{"formula": "amorphous Si₃N₄ slab bearing 4.3 NH₂ and 4.3 NH per square nanometer of surface", "case": "etch step (*N)3SiF + HCl(g) → (*N)2SiClF + *NH (HCl breaking the Si-N back bond), Si site, starting coordination 1 F (1.60 Å) + 3 N (1.73, 1.76, 1.78 Å), rupture of the 1.73 Å bond, lateral cell area 1.16 nm²", "xc": "transition-state theory on r2SCAN+rVV10", "remark": "this method missed its lab check on barriers; a higher saddle may lie on the way; a lower path may exist; a proton is already shared or passed in the adsorbed state; its edge-sharing tetrahedra may be unusually reactive; one patch of a glass that a learned potential made; one site of one small amorphous model; the surface is metastable, as it has a lower form", "base-10 logarithm of the first-order rate constant in s⁻¹ for reaction of the adsorbed reactant at 25 °C": -15.0, "base-10 logarithm of the first-order rate constant in s⁻¹ for reaction of the adsorbed reactant at 250 °C": -3.2, "base-10 logarithm of the first-order rate constant in s⁻¹ for reaction of the adsorbed reactant at 600 °C": 3.1}
{"formula": "low-cristobalite SiO₂(101) carrying 4.9 single silanol (≡Si–OH) sites per nm²", "case": "etch step (*O)3SiCl + H2O(g) → (*O)2SiCl(OH) + *OH (H2O breaking the Si-O back bond), 1.63 nm² surface cell", "xc": "transition-state theory on HSE06-D3(BJ)//r2SCAN+rVV10 with a CCSD(T) cluster correction", "remark": "r2SCAN+rVV10 missed its lab check on barriers; a higher saddle may lie on the way", "base-10 logarithm of the first-order rate constant in s⁻¹ for reaction of the adsorbed reactant at 25 °C": -20.6, "base-10 logarithm of the first-order rate constant in s⁻¹ for reaction of the adsorbed reactant at 250 °C": -6.4, "base-10 logarithm of the first-order rate constant in s⁻¹ for reaction of the adsorbed reactant at 600 °C": 1.2}